We ran HISS on MoKRbCl$_{4}$Br$_{2}$ (space group C2) (under uniaxial strain of +2.4% in the [001] direction) and found that its largest spin moment on one atom is 1.569 μB.
We ran DD-r²SCANH on C$_{6}$H$_{8}$O$_{4}$ (space group P1) (at a pressure of 2 GPa) and found that its calculated smallest direct gap is 6.961 eV.
We ran MACE-MPA-0 (machine-learned potential) on CoCdMgAs$_{2}$O$_{8}$ (space group P1) (-0.8% biaxial strain parallel to (001)) and found that its energy relative to the unstrained cell is 0.762 meV/atom and its mean in-plane stress, positive in tension is -1.121 GPa.
When BiInPd$_{3}$Ni (space group P3m1) is calculated with OFR2, the volume is 16.6 Å³/atom.
We ran HSE06 hybrid DFT on Ta$_{2}$HgO$_{6}$ (space group P4$_{2}$/mnm) (ε$_{biax}$ = +3% in the (001) plane, all other strains zero) and found that its calculated smallest direct gap is 3.518 eV, its energy relative to the unstrained cell is 27.22 meV/atom and its mean in-plane stress, positive in tension is 11.07 GPa.
When RhSi$_{4}$O$_{10}$ (space group P4/ncc) is calculated with BEEF-vdW (remark: doubtful), the mean electron effective mass is 4.07 m_e.
When COSe (space group R3m) (+3% biaxial strain parallel to (10$\bar{1}$0)) is calculated with DD-r²SCANH, the calculated band gap is 7.55 eV.
When BeZn3Se4 (space group P-43m) (+1.5% uniaxial strain along [001]) is calculated with GLLB-SC, the mean electron effective mass is 0.16 m_e.
When TaSiC$_{2}$ (space group P3m1) (-0.8% biaxial strain parallel to (0001)) is calculated with PET-MAD-S 1.6 (machine-learned potential), the volume is 12.1 Å³/atom.
When TiW3S4Se4 (space group P3m1) is calculated with r²SCAN+D3(BJ), the formation energy is -0.91 eV/atom.
When Pd$_{9}$Fe$_{2}$Hf (space group P4/mmm) (-1% biaxial strain parallel to (110)) is calculated with PET-OMat-S (machine-learned potential), the volume is 15.0 Å³/atom.
When Ni$_{2}$Pt$_{7}$Cu$_{5}$W$_{2}$ (space group I$\bar{4}$2m) is calculated with WC, the density of states within about 0.4 eV of the Fermi level is 0.744 states/eV per atom.